DFT results

trigonal BAl2Sb2As [P3m1] was studied in GGA-PBEsol, where its compression modulus equals 62 GPa. tetragonal lead zirconate [P4mm] (constrained to the PbTiO3 lattice) was studied in WC, where its softest optical mode frequency at q = 0 (negative if unstable) equals 70.09 cm⁻¹. Within GGA-PBEsol, monoclinic Ga6P3As2Sb [Cm] ((010) biaxial strain, ε = -1%) is found to have a total energy per atom referenced to zero strain of 2.400 meV atom⁻¹ and a mean in-plane stress (negative in compression) of -1.618 GPa. orthorhombic W5GeSi9 [Imm2] (ε_[010] = -1.2%, uniaxial) was studied in GGA-PBEsol, where its N(E) within ~0.4 eV of EF equals 0.146 states/eV per atom, its total energy per atom referenced to zero strain equals 2.454 meV atom⁻¹ and its σ_uniaxial (tensile > 0) equals -4.661 GPa.